[mBJ] Cd1 S2 Zn1 [P3m1]: electron band mass = 0.26 m₀
[DFT-PBE] cubic barium dichloride: longitudinal acoustic velocity (polycrystalline average) = 3.636 km/s, polycrystalline shear wave velocity = 1.851 km/s, elastic Debye temperature θD = 191.4 K
[DFT (LDA)] Ag1 Au1 Ni2 Pd2 Sn2 [P3m1], 2:2 superlattice: V/N = 17.2 Å³ per atom
[DFT-r2SCAN] Mo1 Ni3 [Pmmn] (remark: doubtful: it includes the strain energy of another functional's geometry): E_f = -0.05 eV atom⁻¹
[MACE-MPA-0 (machine-learned potential)] Pb2BiTaO6 [Amm2]: E_f = -1.86 eV atom⁻¹
[MACE-MPA-0 (machine-learned potential)] Zr4C2SeS [P-6m2], 1 + 1 superlattice: modulus of rigidity (Hill average) = 99.18 GPa, polycrystalline Young's modulus (Hill) = 247.1 GPa, maximum zone-centre phonon frequency ω_max of the modelled cell = 463.0 1/cm, Voigt-Reuss-Hill Poisson ratio ν_VRH = 0.246, longitudinal acoustic velocity (polycrystalline average) = 6.746 km/s, polycrystalline shear wave velocity = 3.917 km/s
[DFT-PBEsol] Pb4 S2 Se1 Te1 [Pm]: mass density = 7.936 g/cm³, mean nearest-neighbour distance = 2.873 Å, a = 4.308 Å, b-axis length = 4.297 Å, length of lattice vector c = 12.43 Å, β (conventional cell) = 90.05 deg
[DFT-PBEsol] Mg1 Pb1 Se2 [P6_3mc]: E_f = -0.72 eV atom⁻¹
[DFT (LDA)] Ga1 In3 S1 Se1 Te2 [P3m1], 2:2 superlattice (remark: doubtful: it includes the strain energy of another functional's geometry): E_f = -0.35 eV atom⁻¹
[PET-OMat-S+D3(BJ) (machine-learned potential)] Ga1 In1 S2, isolated sheet, bilayer, 0° twist, S atop S: interlayer binding energy Eb of the two sheets = 0.184 J/m^2
[PBE+D3(BJ)] Bi2S3, sheet, two layers, parallel, S over Bi: calculated E_gap = 0.86 eV
[DFT (LDA)] Al2 Cu1 Ni2 Ru1 Ti2 [P4mm], 2:2 superlattice (remark: doubtful: it includes the strain energy of another functional's geometry): E_f = -0.49 eV atom⁻¹
[DFT-PBEsol] Se8 Sn2 W1 Zr1 [C2/m]: near-Fermi-level density of states (DOS, window half-width ≈ 0.4 eV) = 0.479 states/eV per atom
[DFT-PBEsol] O1 Se1 Tl1 Y1 [Pmm2] (remark: doubtful: it includes the strain energy of another functional's geometry): E_f = -1.59 eV atom⁻¹
[DFT-PBE] Cu2 Li2 S4 Ti1 [Cm], 2:2 superlattice: V/N = 19.0 Å³ per atom
[DFT (LDA)] Mg3Zn3SSe5 [Cm], 1 + 1 superlattice: orientationally averaged effective hole mass (harmonic average) = 0.409 m₀
[DFT-HSE06] InS, sheet: calculated E_gap = 2.84 eV
[MACE-MPA-0+D3(BJ) (machine-learned potential)] AlGaP2 [P-4m2], 2 + 2 superlattice: elastic Debye temperature θD = 437.9 K
[GFN1-xTB (tight binding)] Mo1 S1 Se3 W1 [P3m1], 2:2 superlattice: V/N = 18.7 Å³ per atom
[DFT-PBEsol] Ba1 O6 Pb1 Sn2 [P4/mmm]: V/N = 13.8 Å³ per atom
[HSEsol] InGaSe2, sheet (remark: doubtful): ionisation energy = 6.42 eV
[rSCAN] Ta2MoWN4 [P-6m2], 1 + 1 superlattice: near-Fermi-level density of states (DOS, window half-width ≈ 0.4 eV) = 0.415 states/eV per atom
[MACE-MPA-0 (machine-learned potential)] Fe1 Mn2 Ni4 Pd1 [P-4m2], 2:2 superlattice: V/N = 12.2 Å³ per atom
[DFT-PBEsol] BaSrNbTiO6 [P4/mmm], 2 + 2 superlattice (remark: doubtful: the k-mesh, or the interpolation on it, may be too coarse): near-Fermi-level density of states (DOS, window half-width ≈ 0.4 eV) = 0.204 states/eV per atom